| formula | symmetry | case | method | remark | result |
|---|---|---|---|---|---|
| BaSrTi2O6 | Cm | -1.5% uniaxial strain along [010], other dimensions held | SevenNet-0+D3(BJ) (machine-learned potential) | - | energy relative to the unstrained cell 2.587 meV/atom; uniaxial stress, positive in tension -4.506 GPa |
| titanium molybdenum telluride TiMoTe4 | - | 2D form, uniaxial strain εxx = +1%, x ∥ shortest lattice vector | SevenNet-l3i5 (machine-learned potential) | doubtful: it relaxed to a cell whose proportions differ from the given one's by over 8% | energy relative to the unstrained cell 0.242 meV/atom; uniaxial stress, positive in tension 0.212 N/m |
| hexagonal lanthanum ruthenium silicide LaRu3Si2 | P6/mmm, hexagonal | +1.5% [0001] uniaxial strain | MACE-MPA-0 (machine-learned potential) | - | energy relative to the unstrained cell 1.160 meV/atom; uniaxial stress, positive in tension 1.434 GPa |
| TiWO5 | Pmn21 | +1.5% shear strain between [010] and [100] | r2SCAN meta-GGA | - | energy relative to the unstrained cell 0.564 meV/atom; shear stress 0.910 GPa |
| monoclinic Ta2O5 (tantalum(V) oxide) | Cm, monoclinic | -0.8% [001] uniaxial strain | GGA-PBE | - | energy relative to the unstrained cell 0.802 meV/atom; uniaxial stress, positive in tension -2.193 GPa |
| orthorhombic MoMn5Ir2 intermetallic | Amm2, orthorhombic | +0.8% (010) biaxial strain | MACE-MPA-0 (machine-learned potential) | - | energy relative to the unstrained cell 1.225 meV/atom; mean in-plane stress, positive in tension 1.868 GPa |
| Co2CrFe3O8 | R-3m | -0.75% biaxial strain in the (0001) plane | rigid-ion Morse (force field) | - | energy relative to the unstrained cell 1.212 meV/atom; mean in-plane stress, positive in tension -2.521 GPa |
| wurtzite zinc monoxide | - | uniaxially strained by +2.4% along [0001], zero transverse strain | CHGNet 0.3.0 (machine-learned potential) | - | energy relative to the unstrained cell 4.119 meV/atom; uniaxial stress, positive in tension 4.367 GPa |
| Hf3CoRu2B3 | Amm2 | +2% biaxial strain in the (100) plane | MACE-MPA-0 (machine-learned potential) | - | energy relative to the unstrained cell 11.92 meV/atom; mean in-plane stress, positive in tension 7.378 GPa |
| Ti3V2C2N3 | R3m | +5.4% shear strain between [0001] and [1-100] | PET-OMat-S (machine-learned potential) | - | energy relative to the unstrained cell 14.75 meV/atom; shear stress 9.524 GPa |
| AlAsO4 | P3121 | +2% biaxial strain in the (0001) plane | GGA-PBE | - | energy relative to the unstrained cell 1.826 meV/atom; mean in-plane stress, positive in tension 1.157 GPa |
| monoclinic ordered In0.25Ga0.5Al0.25Sb | Cm, monoclinic | uniaxially strained by +1.5% along [100], zero transverse strain | MACE-MPA-0 (machine-learned potential) | - | energy relative to the unstrained cell 1.939 meV/atom; uniaxial stress, positive in tension 1.307 GPa |
| rhombohedral GaB12C2 | R-3m, rhombohedral | +1.2% [0001] uniaxial strain | GGA-PBEsol | - | energy relative to the unstrained cell 1.431 meV/atom; uniaxial stress, positive in tension 5.295 GPa |
| orthorhombic indium(II) sulfide | - | +1.5% [100]/[001] shear strain | DFT-LDA | - | energy relative to the unstrained cell 0.203 meV/atom; shear stress 0.191 GPa |
| double perovskite LiSr2ReO6 | Fm-3m, cubic | uniaxially strained by +3% along [111], zero transverse strain | PET-MAD-S 1.6 (machine-learned potential) | - | energy relative to the unstrained cell 6.446 meV/atom; uniaxial stress, positive in tension 5.528 GPa |
| GeSi7 | P-43m | -1.2% biaxial strain in the (001) plane | GGA-PBE | - | energy relative to the unstrained cell 3.116 meV/atom; mean in-plane stress, positive in tension -2.011 GPa |